Calculated properties

[DFT (r2SCAN)] iridium monosilicide (IrSi) (Pnma), Re in solid solution, rich limits from the elemental reference phases or the onset of spontaneous vacancy formation, neglecting secondary compound phases (remark: this method missed its lab check): equilibrium activation energy Q for diffusion via Ir vacancies in the Ir-rich limit, measured from its lowest-energy site = 4.77 eV, Si-rich equilibrium activation enthalpy of diffusion via V_Ir, with its most stable site as the zero of energy = 3.31 eV